When the etch step (*O)3SiF + HCl(g) + NH3(g) → (*O)2SiClF + *OH + NH3(g) (HCl breaking the Si-O back bond, with NH3 as the proton's relay) on a-SiO2 surface with OH coverage of 4.1 nm⁻² (site: Si, initial bonds: F 1.58 Å, O 1.60 Å, O 1.61 Å, O 1.63 Å, bond broken: 1.63 Å, cell area: 1.45 nm²) is calculated with r²SCAN+rVV10 (remark: this method missed its lab check on barriers; a higher saddle may lie on the way; one patch of a glass that a learned potential made; one site of one small amorphous model; the reference surface relaxed to a lower form; the saddle covers only a later part of the step; the saddle covers only part of the step; the surface is metastable, as it has a lower form), the transition-state energy relative to the adsorbed products is 1.47 eV. We ran r²SCAN+rVV10 on an isolated Co adatom on Ir(111) under 3% biaxial tensile strain (remark: not checked against measurements) and found that its adatom migration barrier for hopping in the most favourable direction is 0.272 eV.